Formula	Symmetry	Case	Theory	Cleavage energy [J m-2]
PbSnSe2	R3m	sheet, 1 layer	rVV10	0.9
SrHI	No. 129	two-dimensional crystal, 1 layer	HSE06+D3	0.2
ordered Sn0.625Ge0.375O	No. 25	two-dimensional crystal, 1 layer	r2SCAN+rVV10	0.5
Tl2HfSe3	P21/m	sheet, 2 layers	rVV10	0.6